Calculated properties

Q: What does SCAN give for titanium niobium oxide (TiNbO4) [I-4m2, #119] (sheared by +2.25% between the [100] and [001] axes)?
A: The net magnetic moment μ is 0.13 μB/atom.

Q: What does TM give for Hf2Ir2Co2GaAl [P-4m2, #115] (-2.4% equibiaxial strain in (001)) (remark: doubtful)?
A: The net magnetic moment μ is 0.25 μB/atom.

Q: What does DFT-HSE06 give for Ba3IrO6 [C2/m] (-2.4% biaxial strain in the (010) plane) (remark: doubtful: two programs disagree under PBEsol)?
A: The net magnetic moment μ is 0.30 μB/atom.

Q: What does DFT-r2SCAN give for lithium molybdenum fluoride (Li2MoF6) [P312, #149] (-1.5% equibiaxial strain in (0001))?
A: The net magnetic moment μ is 0.22 μB/atom.

Q: What does DFT-HSE06 give for silver copper oxide (Ag2Cu2O3) [I41/amd, #141] (pressure: 6 GPa) (remark: doubtful)?
A: The net magnetic moment μ is 0.28 μB/atom.

Q: What does DFT-HSE06 give for niobium nickel oxide (Nb3NiO8) [Cm, #8] (constrained to the V3NiO8 lattice) (remark: doubtful: a control may not isolate what it is meant to, or may not be quite as described)?
A: The net magnetic moment μ is 0.08 μB/atom.

Q: What does DFT-PBEsol give for the Eu-Mg-La compound EuMg2La [Fm-3m, #225]?
A: The net magnetic moment μ is 1.85 μB/atom.

Task: estimate the DFT (LDA) result for UAs [Fm-3m].
Answer: net magnetic moment μ 0.91 μB/atom

Task: estimate the DFT-r2SCAN result for L12 Ni3Fe (+1.5% equibiaxial strain in (111)).
Answer: net magnetic moment μ 1.33 μB/atom
Measurements on unstrained Fe0.25Ni0.75 (Pm-3m) find a saturation moment per atom of 1.22 μB (single crystal, 300 K, atomically ordered, volume magnetization).

Q: What does r2SCAN+rVV10 give for RhCuF6 [C2/m] (C2/m order with 100% unlike pairs)?
A: The net magnetic moment μ is 0.25 μB/atom.

Task: estimate the LDA+SOC result for the Co-Pt compound CoPt4 [I4/mmm, #139] (alternating spin-up and spin-down (001) planes).
Answer: net magnetic moment μ 0.00 μB/atom

Task: estimate the GAM result for Co2Pd6Ni [Fmmm].
Answer: net magnetic moment μ 0.78 μB/atom

Task: estimate the DFT-r2SCAN result for rubidium copper aluminum fluoride (RbCuAlF6) [P312, #149].
Answer: net magnetic moment μ 0.11 μB/atom

Q: What does MVS give for a sheet of TaTiS2Se2 (remark: doubtful)?
A: The net magnetic moment μ is 0.17 μB/atom.

Task: estimate the DFT-r2SCAN result for FeIr3Ga2 [P4/mmm] (+1% biaxial strain in the (110) plane).
Answer: net magnetic moment μ 0.73 μB/atom

Task: estimate the DFT-r2SCAN result for full-Heusler ZrCo2Ga [Fm-3m, #225] (+1% equibiaxial strain in (001)).
Answer: net magnetic moment μ 0.26 μB/atom

Task: estimate the DFT-HSE06 result for Y2TiMoCSi2 [Cm, #8] (ordered, space group Cm, 33% unlike pairs).
Answer: net magnetic moment μ 0.13 μB/atom

Task: estimate the DFT-HSE06 result for niobium vanadium oxide (Nb3VO6) [P6322, #182].
Answer: net magnetic moment μ 0.20 μB/atom

Task: estimate the DFT-r2SCAN result for the Fe-Pt-Pd compound Fe3Pt2Pd5 [P4/mmm, #123].
Answer: net magnetic moment μ 1.14 μB/atom

Q: What does DFT-r2SCAN give for neptunium antimonide (NpSb) [Fm-3m, #225]?
A: The net magnetic moment μ is 1.98 μB/atom.

Q: What does DFT-PBEsol give for the Ni-Co-Sn compound Ni5Co2Sn [I4/mmm, #139] (pressure: 2.5 GPa)?
A: The net magnetic moment μ is 0.63 μB/atom.

Task: estimate the AM05 result for WMo2Co [R-3m].
Answer: net magnetic moment μ 0.24 μB/atom

Task: estimate the r2SCAN+rVV10 result for BiNi2GaO6 [R3].
Answer: net magnetic moment μ 0.20 μB/atom

Task: estimate the MS1 result for MoRuIrO6 [P3m1] (-3.6% biaxial strain in the (0001) plane) (remark: doubtful: the cells may be in different spin or electronic states, so their differences needn't come from the stated change).
Answer: net magnetic moment μ 0.11 μB/atom